Simulation summary

## HfZr2SnO8 (space group I-4)
MACE-MPA-0 (machine-learned potential) results
E_f: -3.1 eV per atom

## ordered Ca0.75Sr0.25 (space group Pm-3m)
PBEsol results
E_f: 0.0 eV per atom

## ordered Cd0.75Zn0.25S0.75Se0.25 (space group P3m1)
PBE results
E_f: -0.6 eV per atom

## zircon-type BTaO4
PBEsol results
E_f: -2.8 eV per atom

## Sr2PbNbO6 (space group P4/mmm)
SevenNet-l3i5 (machine-learned potential) results
E_f: -2.2 eV per atom

## FeTa2VO8 (space group Imm2)
PBE+U results
E_f: -2.9 eV per atom

## ordered Zr0.5Ti0.5S2 (space group Pmmn)
PBE results
E_f: -1.3 eV per atom

## Ca2TeSeO6 (space group Pm)
r2SCAN results
remark: doubtful: it includes the strain energy of another functional's geometry
E_f: -2.0 eV per atom